First-principles data

cubic perovskite BaSiO₃ (Pm3̄m)
functional: HSE06
magnetic moment per atom: 0.0 Bohr magnetons per atom

CdIn2SnAs4 (I-4)
functional: r2SCAN+rVV10
magnetic moment per atom: 0.0 Bohr magnetons per atom

BeCdSi₂P₄ (I4̄2m)
functional: r2SCAN+rVV10
magnetic moment per atom: 0.0 Bohr magnetons per atom

nickel titanium oxide Ni₂TiO₄ (P4₃22)
functional: r2SCAN
magnetic moment per atom: 0.0 Bohr magnetons per atom

tin telluride Sn₅Te₆ (C2/m)
functional: r2SCAN
magnetic moment per atom: 0.0 Bohr magnetons per atom

Ba2CrO4 (P21/c)
functional: HSE06
remark: the magnetic order is undecided
magnetic moment per atom: 0.1 Bohr magnetons per atom

VCrGeC (P-3m1)
functional: PBEsol
magnetic moment per atom: 0.0 Bohr magnetons per atom

Gd15Bi16InO48 (R3)
functional: r2SCAN
remark: the magnetic order is undecided
magnetic moment per atom: 0.1 Bohr magnetons per atom